Ag2AlAsSe4 (I-4) was studied in r²SCAN+rVV10, where its closest Al–Se contact distance equals 2.39 angstrom, its closest As–Se contact distance equals 2.60 angstrom and its closest Ag–Se contact distance equals 2.63 angstrom.

Within r²SCAN+U, Ac2NiMnO6 (C2/m) is found to have a closest Mn–O contact distance of 1.91 angstrom, a closest Ni–O contact distance of 2.03 angstrom and a closest Ac–O contact distance of 2.62 angstrom.

PdPtAuBi (F-43m) was studied in r2SCAN meta-GGA, where its closest Pd–Au contact distance equals 2.88 angstrom, its closest Pd–Bi contact distance equals 2.88 angstrom and its closest Pt–Au contact distance equals 2.88 angstrom.

Within r2SCAN meta-GGA, ordered Fe2Ga0.5Al2.5 (Pmmm) is found to have a closest Fe–Al contact distance of 2.48 angstrom, a closest Fe–Fe contact distance of 2.51 angstrom and a closest Ga–Al contact distance of 2.68 angstrom.

Within r²SCAN+U, FeTc2F8 (P-1) is found to have a closest Tc–F contact distance of 1.94 angstrom and a closest Fe–F contact distance of 2.02 angstrom.

Ta5Mn4Pd (P4/mmm) was studied in r2SCAN meta-GGA, where its closest Ta–Mn contact distance equals 2.62 angstrom and its closest Ta–Pd contact distance equals 2.86 angstrom.

Within r2SCAN meta-GGA, Mn3Fe2Si3 (P63/mcm) is found to have a closest Fe–Fe contact distance of 2.35 angstrom, a closest Fe–Si contact distance of 2.41 angstrom and a closest Mn–Si contact distance of 2.42 angstrom.

Gd3CuAl3Ge2 (P-62m) was studied in r2SCAN meta-GGA, where its closest Cu–Al contact distance equals 2.65 angstrom, its closest Al–Ge contact distance equals 2.79 angstrom and its closest Gd–Cu contact distance equals 2.84 angstrom.

La4Zn2O (I4/mmm) was studied in r2SCAN meta-GGA, where its closest La–O contact distance equals 2.53 angstrom and its closest La–Zn contact distance equals 2.90 angstrom.

TlBiCdF6 (P-31c) was studied in r2SCAN meta-GGA, where its closest Cd–F contact distance equals 2.24 angstrom, its closest Bi–F contact distance equals 2.27 angstrom and its closest Tl–F contact distance equals 2.80 angstrom.

Within r2SCAN meta-GGA, Mn2NiAl3 (P4/mmm) is found to have a closest Ni–Al contact distance of 2.48 angstrom and a closest Mn–Al contact distance of 2.65 angstrom.

Within r²SCAN+rVV10, CaLa2Bi9 (P4/mmm) is found to have a closest Bi–Bi contact distance of 3.49 angstrom, a closest Ca–Bi contact distance of 3.49 angstrom and a closest La–Bi contact distance of 3.49 angstrom.

BaNi4As3 (P4/mmm) was studied in r2SCAN meta-GGA, where its closest Ni–As contact distance equals 2.33 angstrom and its closest Ba–As contact distance equals 3.39 angstrom.

Within r2SCAN meta-GGA, Fe3Ni (Cmmm) is found to have a closest Fe–Ni contact distance of 2.42 angstrom and a closest Fe–Fe contact distance of 2.47 angstrom.

Within r²SCAN+U, ScCrO4 (Fddd) is found to have a closest Cr–O contact distance of 1.69 angstrom and a closest Sc–O contact distance of 2.14 angstrom.

K2NdPmS4 (P2/m) was studied in r²SCAN+rVV10, where its closest Pm–S contact distance equals 2.84 angstrom, its closest Nd–S contact distance equals 2.85 angstrom and its closest K–S contact distance equals 3.19 angstrom.

Within r2SCAN meta-GGA, Pb4LuSb3O13 (R3m) is found to have a closest Sb–O contact distance of 1.94 angstrom, a closest Lu–O contact distance of 2.18 angstrom and a closest Pb–O contact distance of 2.28 angstrom.

Sc5TiIn6 (Immm) was studied in r2SCAN meta-GGA, where its closest Sc–In contact distance equals 3.07 angstrom, its closest Sc–Ti contact distance equals 3.09 angstrom and its closest Ti–In contact distance equals 3.11 angstrom.

Within r²SCAN+rVV10, Ag7SnTe6 (R3) is found to have a closest Ag–Te contact distance of 2.80 angstrom, a closest Ag–Ag contact distance of 2.83 angstrom and a closest Sn–Te contact distance of 3.02 angstrom.

C20H13BrClN3O (P-1) was studied in r²SCAN+rVV10, where its closest C–H contact distance equals 1.08 angstrom, its closest C–O contact distance equals 1.22 angstrom, its closest C–N contact distance equals 1.31 angstrom, its closest C–C contact distance equals 1.38 angstrom, its closest C–Cl contact distance equals 1.75 angstrom and its closest C–Br contact distance equals 1.90 angstrom.

BaSr3Ir (Cmcm) was studied in r²SCAN+rVV10, where its closest Ba–Ir contact distance equals 2.83 angstrom and its closest Sr–Ir contact distance equals 2.91 angstrom.

Within r²SCAN+rVV10, Bi(HF)(BF4)2F (P21/m) is found to have a closest H–F contact distance of 0.98 angstrom, a closest B–F contact distance of 1.35 angstrom and a closest Bi–F contact distance of 2.19 angstrom.

Within r2SCAN meta-GGA, NaYbCu2F8 (I422) is found to have a closest Cu–F contact distance of 1.89 angstrom, a closest Yb–F contact distance of 2.24 angstrom and a closest Na–F contact distance of 2.38 angstrom.

Within r2SCAN meta-GGA, CaLaMg4 (F-43m) is found to have a closest Mg–Mg contact distance of 3.09 angstrom, a closest La–Mg contact distance of 3.64 angstrom and a closest Ca–Mg contact distance of 3.65 angstrom.